Calculated properties

YSc4AlN6 (space group P4mm) (-2% biaxial strain in the (001) plane) was studied in PBEsol, where its energy relative to the unstrained cell equals 11.48 meV/atom and its mean in-plane stress, positive in tension equals -8.069 GPa.
Pb2CuWO6 (space group I4/m) (+1% uniaxial strain along [001]) was studied in PET-OMat-S (machine-learned potential), where its energy relative to the unstrained cell equals 0.345 meV/atom and its uniaxial stress, positive in tension equals 0.794 GPa.
MgSiO3 (space group R32) (+1.2% uniaxial strain along [1-100]) was studied in PBE, where its energy relative to the unstrained cell equals 1.020 meV/atom and its uniaxial stress, positive in tension equals 3.296 GPa.
Within Stillinger-Weber (force field), Cd3Zn2Se5 (space group R3m) (+1% biaxial strain in the (11-20) plane) is found to have an energy relative to the unstrained cell of 1.701 meV/atom and a mean in-plane stress, positive in tension of 1.073 GPa.
Within vdW-DF-cx, TaVSn2S6TeSe (space group P3m1) (+2.4% biaxial strain in the (0001) plane) (remark: doubtful: it includes the strain energy of another functional's geometry) is found to have an energy relative to the unstrained cell of 23.71 meV/atom.
Within GFN1-xTB (tight binding), In2PAs (space group I-42d) (+2.4% biaxial strain in the (100) plane) is found to have an energy relative to the unstrained cell of 5.767 meV/atom and a mean in-plane stress, positive in tension of 1.400 GPa.
Within GFN1-xTB (tight binding), Ti3NbN4 (space group P4/mmm) (+2.4% uniaxial strain along [110]) is found to have an energy relative to the unstrained cell of 4.998 meV/atom and a uniaxial stress, positive in tension of 7.080 GPa.
Within PBE, In3Al2As2Sb3 (space group Imm2) (+4.5% shear strain between [010] and [100]) is found to have an energy relative to the unstrained cell of 3.385 meV/atom and a shear stress of 0.780 GPa.
Within PBEsol, w-boron nitride (+3% uniaxial strain along [11-20]) is found to have an energy relative to the unstrained cell of 14.15 meV/atom and a uniaxial stress, positive in tension of 25.41 GPa.
titanium dioxide (space group Fd-3m) (-1.6% uniaxial strain along [001]) was studied in GFN1-xTB (tight binding), where its energy relative to the unstrained cell equals 0.551 meV/atom and its uniaxial stress, positive in tension equals -0.502 GPa.
An isolated sheet of In2SeS (+4.8% uniaxial strain along a shortest lattice vector) was studied in CHGNet 0.3.0 (machine-learned potential), where its energy relative to the unstrained cell equals 3.621 meV/atom and its uniaxial stress, positive in tension equals 0.606 N/m.
Within SevenNet-0 (machine-learned potential), Co2Pd3Ni3Ge8 (space group Pm) (-0.8% biaxial strain in the (100) plane) is found to have an energy relative to the unstrained cell of 0.468 meV/atom and a mean in-plane stress, positive in tension of -0.641 GPa.